Calculated properties

amorphous indium zinc oxide with an atomic In:Zn ratio of 1:2, O atom (bonded to 4 Zn; 2.78 Å from the defect) at interstitial H (charge +1; as a hydroxyl; nearest metals Zn at 2.4 Å, Zn at 2.5 Å, Zn at 2.6 Å, Zn at 2.7 Å and In at 2.7 Å) by r2SCAN (remark: not checked against measurements; a learned potential made the glass; without the cell's charged background, about 0.2 eV higher per unit of positive charge; with the core hole its sign may differ) -> O 1s binding energy shift without final-state effects, relative to the O average in the defect-free film -0.26 eV, initial-state O 1s core-level shift (CLS) from the same atom's binding energy in the pristine structure 0.15 eV
amorphous mixed oxide of indium, gallium and zinc in the atomic proportions 3:1:2, O atom (bonded to 1 Ga and 2 Zn; 2.80 Å from the defect) at interstitial H (charge -1; as a hydroxyl; nearest metals Zn at 2.6 Å, In at 2.8 Å, Ga at 2.8 Å, In at 2.8 Å and Zn at 2.9 Å) by r2SCAN (remark: not checked against measurements; a learned potential made the glass; it may ionize in a larger cell; metals trap two of the electrons, and in HSE06 such forms are almost never as stable as charge +1; without the cell's charged background, about 0.2 eV higher per unit of positive charge; with the core hole its sign may differ) -> O 1s binding energy shift without final-state effects, relative to the O average in the defect-free film -0.20 eV, initial-state O 1s core-level shift (CLS) from the same atom's binding energy in the pristine structure 0.06 eV
Ga2O3 (amorphous), O atom (bonded to 3 Ga; 3.90 Å from the defect) at interstitial H (charge -1; as H on metal; nearest metals Ga at 1.5 Å, Ga at 2.5 Å, Ga at 2.8 Å, Ga at 3.0 Å and Ga at 3.2 Å) by r2SCAN (remark: not checked against measurements; a learned potential made the glass; usually not the lowest form at this charge; includes a lasting rearrangement of the glass; without the cell's charged background, about 0.2 eV higher per unit of positive charge; with the core hole its sign may differ) -> O 1s binding energy shift without final-state effects, relative to the O average in the defect-free film -0.08 eV, initial-state O 1s core-level shift (CLS) from the same atom's binding energy in the pristine structure -0.06 eV
amorphous gallium zinc oxide with an atomic Ga:Zn ratio of 1:1, O atom (bonded to 2 Ga and 1 Zn; 3.10 Å from the defect) at an O vacancy holding one H (charge +1; as H on metal; the missing O was bonded to 1 Ga and 2 Zn; nearest metals Zn at 2.0 Å, Ga at 2.1 Å, Zn at 2.3 Å, Ga at 2.9 Å and Ga at 3.2 Å) by r2SCAN (remark: not checked against measurements; a learned potential made the glass; without the cell's charged background, about 0.2 eV higher per unit of positive charge; with the core hole its sign may differ) -> O 1s binding energy shift without final-state effects, relative to the O average in the defect-free film 0.36 eV, initial-state O 1s core-level shift (CLS) from the same atom's binding energy in the pristine structure 0.65 eV
amorphous gallium zinc oxide with an atomic Ga:Zn ratio of 1:2, O atom (of a hydroxyl; neighbours Ga at 1.87 Å (which has 4 O), Zn at 2.08 Å (4 O), Zn at 2.20 Å (4 O); H at 0.974 Å; 0.97 Å from the defect) at interstitial H (charge +1; as a hydroxyl; nearest metals Zn at 2.5 Å, Ga at 2.5 Å, Zn at 2.6 Å, Zn at 2.9 Å and Zn at 3.1 Å) by r2SCAN (remark: not checked against measurements; a learned potential made the glass; without the cell's charged background, about 0.2 eV higher per unit of positive charge; with the core hole its sign may differ) -> O 1s binding energy shift without final-state effects, relative to the O average in the defect-free film 1.13 eV, initial-state O 1s core-level shift (CLS) from the same atom's binding energy in the pristine structure 2.06 eV
amorphous mixed oxide of indium, gallium and zinc in the atomic proportions 1:3:6, O atom (bonded to 2 Ga and 1 Zn; 3.97 Å from the defect) at interstitial H (charge -1; as H on metal; nearest metals Zn at 1.7 Å, Ga at 1.7 Å, Zn at 2.5 Å, Zn at 2.9 Å and Zn at 3.1 Å) by r2SCAN (remark: not checked against measurements; a learned potential made the glass; usually not the lowest form at this charge; without the cell's charged background, about 0.2 eV higher per unit of positive charge; with the core hole its sign may differ) -> O 1s binding energy shift without final-state effects, relative to the O average in the defect-free film 0.50 eV, initial-state O 1s core-level shift (CLS) from the same atom's binding energy in the pristine structure 0.07 eV
amorphous indium zinc oxide with an atomic In:Zn ratio of 1:1, O atom (bonded to 3 In and 1 Zn; 2.97 Å from the defect) at an O vacancy with one H 4.2 Å away (charge +1; as H on metal; the missing O was bonded to 3 In and 1 Zn; the metals nearest to the vacant site are In at 2.0 Å, In at 2.3 Å, In at 2.5 Å, Zn at 2.6 Å and Zn at 2.6 Å) by r2SCAN (remark: not checked against measurements; a learned potential made the glass; without the cell's charged background, about 0.2 eV higher per unit of positive charge; with the core hole its sign may differ) -> O 1s binding energy shift without final-state effects, relative to the O average in the defect-free film -0.22 eV, initial-state O 1s core-level shift (CLS) from the same atom's binding energy in the pristine structure -0.22 eV
amorphous indium gallium oxide with an atomic In:Ga ratio of 1:2, O atom (bonded to 2 In and 1 Ga; 3.24 Å from the defect) at an O vacancy (charge +2; the missing O was bonded to 1 In and 3 Ga; nearest metals Ga at 1.8 Å, Ga at 2.3 Å, In at 2.8 Å, Ga at 3.2 Å and Ga at 3.5 Å) by r2SCAN (remark: not checked against measurements; a learned potential made the glass; without the cell's charged background, about 0.2 eV higher per unit of positive charge; with the core hole its sign may differ) -> O 1s binding energy shift without final-state effects, relative to the O average in the defect-free film -0.29 eV, initial-state O 1s core-level shift (CLS) from the same atom's binding energy in the pristine structure -0.17 eV